Computed values

With rev-vdW-DF2, we obtain for NaBi(CO3)2 (Pmc21, No. 26) a volume of 11.9 Å³ per atom.
Calculations on Sc6O5N (Pmmm, No. 47) with r2SCAN yield a net moment of 0.00 μB per atom.